Computed values

Within DFT-PBE, a neutral Ga vacancy (next to 4 P) in Ga6P3As2Sb (P3m1) (36-atom supercell, referenced to the pure elements) is found to have an E_f of 3.62 eV.
Within PET-OMat-S+D3(BJ) (machine-learned potential), a neutral Te vacancy (site 1 of 2) in MoSTe (P-3m1) (36-atom supercell, referenced to the pure elements) is found to have an E_f of 2.42 eV.
A neutral Ni vacancy in Al3Ni2Co (P-3m1) (36-atom supercell, referenced to the pure elements) was studied in DFT-r2SCAN (remark: doubtful: it includes the strain energy of another functional's geometry), where its E_f equals 1.01 eV.
Neutral Ir on the Pt site (next to 2 Pd, 2 Pt and 6 Si) in PdPt2IrSi4 (Pm) (32-atom supercell, referenced to the pure elements) was studied in DFT-r2SCAN (remark: doubtful: it includes the strain energy of another functional's geometry), where its E_f equals -0.15 eV.
A neutral Hf vacancy (site 2 of 2) in Hf3ZrO8 (I-42m) (24-atom cell, from the pure elements) was studied in DFT-PBEsol, where its E_f equals 17.06 eV.
Within DFT-PBEsol, neutral Ge on the Sn site (next to 3 Ge and 1 Sn) in ordered Sn0.25Ge0.75 (P1) (24-atom host supercell, Sn-rich regime) is found to have an E_f of -0.21 eV.
Neutral Si on the Sn site in ordered Sn0.25Si0.75 (R3m) (28-atom host supercell, Si-rich regime) was studied in PET-MAD-S 1.6 (machine-learned potential), where its E_f equals 0.08 eV.
Within DFT-PBEsol, neutral In on the Ga site in ordered In0.5Ga0.25Al0.25N (Pm) (32-atom supercell, referenced to the pure elements) (remark: doubtful: it includes the strain energy of another functional's geometry) is found to have an E_f of 1.26 eV.
Within PET-OMat-S (machine-learned potential), a neutral Te vacancy (5-fold site) in Cs2Te3 (Cc) (30-atom cell, Cs-rich) is found to have an E_f of -0.02 eV.
A neutral Ge vacancy (site 1 of 5) in Ge5Si7 (P3m1) (36-atom host supercell, Ge-rich regime) was studied in DFT-PBEsol, where its E_f equals 3.23 eV.
A neutral Mg vacancy in MgCdSnSiO6 (R3) (70-atom cell, from the pure elements) was studied in DFT-PBEsol, where its E_f equals 8.16 eV.
Within SevenNet-0 (machine-learned potential), a neutral Sc vacancy (site 1 of 2) in AlBiSc2O6 (R3) (40-atom supercell, referenced to the pure elements) is found to have an E_f of 9.29 eV.
Within DFT-r2SCAN, a neutral Mo vacancy in MoTaC2 (P-6m2) (36-atom supercell, referenced to the pure elements) is found to have an E_f of 5.65 eV.
Within DFT-PBE, neutral Ti on the Al site in AlIrRuTi (P4mm) (32-atom supercell, referenced to the pure elements) (remark: doubtful: it includes the strain energy of another functional's geometry) is found to have an E_f of 0.61 eV.
Within DFT-PBE, neutral interstitial F in ordered Ca0.5Sr0.5F2 (R-3m) (24-atom supercell, referenced to the pure elements) (remark: doubtful: it includes the strain energy of another functional's geometry) is found to have an E_f of 0.96 eV.
Neutral Li in an interstitial position in β-Si3N4 (28-atom host supercell, Si-rich regime) was studied in PBE+D3(BJ) (remark: doubtful: it includes the strain energy of another functional's geometry), where its E_f equals 1.68 eV.
Within DFT-PBEsol, neutral interstitial Zn in ordered Cd0.75Zn0.25S (P-42m) (32-atom supercell at -0.5% equibiaxial strain parallel to (001), pure elements as reservoirs) is found to have an E_f of 2.15 eV.
A neutral vanadium vacancy in VMnC2 (P-6m2) (36-atom supercell, referenced to the pure elements) was studied in MACE-MPA-0 (machine-learned potential), where its E_f equals 3.81 eV.
Within DFT-PBE, a neutral Ge vacancy (site 5 of 6) in Ge6Si (C2/m) (42-atom cell, Si-rich) (remark: doubtful) is found to have an E_f of 2.30 eV.
A neutral S vacancy in a sheet of AsSbSTe2 (35-atom simulation cell, biaxially strained in-plane by +1.5%, relative to the pure elements) was studied in DFT-PBE (remark: doubtful: it includes the strain energy of another functional's geometry), where its E_f equals 1.07 eV.
Neutral interstitial Pd in pyrite-type PdAs2 (24-atom host supercell, As-rich regime) was studied in DFT-r2SCAN (remark: doubtful: it includes the strain energy of another functional's geometry), where its E_f equals 3.01 eV.
Within SCAN, a neutral Se vacancy in PdSeS (P21/c) (24-atom supercell, referenced to the pure elements) (remark: doubtful: it includes the strain energy of another functional's geometry) is found to have an E_f of 1.83 eV.
A neutral O interstitial in fcc Ir (Fm-3m) (27-atom cell, from the pure elements) was studied in DFT-PBE (remark: doubtful: it includes the strain energy of another functional's geometry), where its E_f equals 3.81 eV.
A neutral Si vacancy (site 2 of 3) in SiSn (P3m1) (24-atom cell, Si-rich) was studied in SCAN (remark: doubtful: it includes the strain energy of another functional's geometry), where its E_f equals 1.46 eV.
Neutral H in an interstitial position in ordered Ge0.75Si0.25 (P-6m2) (32-atom host supercell, Si-rich regime) was studied in MACE-MPA-0 (machine-learned potential), where its E_f equals 0.98 eV.
Within DFT-r2SCAN, a neutral Cu vacancy in Al5Cu (P-3m1) (48-atom host supercell, Al-rich regime) is found to have an E_f of 0.59 eV.
Neutral Te on the S site (site 2 of 2) in Cd3SSeTe (P3m1) (36-atom supercell, referenced to the pure elements) was studied in MACE-MPA-0+D3(BJ) (machine-learned potential), where its E_f equals 0.53 eV.
Within MACE-MPA-0 (machine-learned potential), a neutral O interstitial in Cu2GaBSe4 (I-4) (32-atom cell, from the pure elements) is found to have an E_f of -1.28 eV.
Within DFT (LDA), a neutral Si vacancy (site 5 of 8) in ordered Ge0.2Si0.8 (R3m) (30-atom host supercell, Si-rich regime) (remark: doubtful: it includes the strain energy of another functional's geometry) is found to have an E_f of 3.99 eV.
A neutral S vacancy (site 3 of 3) in MoTaS3Se (P3m1) (24-atom supercell, referenced to the pure elements) was studied in PET-MAD-S 1.6 (machine-learned potential) (remark: doubtful: it includes the strain energy of another functional's geometry), where its E_f equals 3.37 eV.
Within vdW-DF-cx, a neutral Ge vacancy in PbSrGe2O6 (P4/mmm) (30-atom supercell, referenced to the pure elements) (remark: doubtful: it includes the strain energy of another functional's geometry) is found to have an E_f of 5.85 eV.
A neutral O vacancy (site 3 of 3) in Ti3WO8 (Cmmm) (24-atom supercell, referenced to the pure elements) was studied in DFT (LDA) (remark: doubtful: it includes the strain energy of another functional's geometry), where its E_f equals 6.30 eV.